Crystal; Symmetry; Method; Magnetic moment [μ_B/atom]
rhombohedral LaAlO3; R-3c; r²SCAN; 0.0
Ba3Lu4O9; R3; r2SCAN0; 0.0
monoclinic GeSi₂O₆; C2, No. 5; r²SCAN; 0.0
orthorhombic Na₃K₂SiP₃; Pnma, No. 62; HSE06+D3; 0.0
orthorhombic CdLi₂GeS₄; Pmn2₁, No. 31; HSE; 0.0
tetragonal Ag₃Hf; P4/nmm, No. 129; r²SCAN; 0.0
VSO4; Cmcm; r2SCAN+U; 0.0
tetragonal TaCu₂AgS₄; P4̄2m, No. 111; r2SCANh; 0.0
trigonal SnPbO₄; P3₁21, No. 152; r²SCAN; 0.0
orthorhombic TiLa₂O₅; Pnma, No. 62; r²SCAN; 0.0
AcCu2Al5; Immm; r²SCAN; 0.0
HfZr7; P-6m2; r²SCAN; 0.0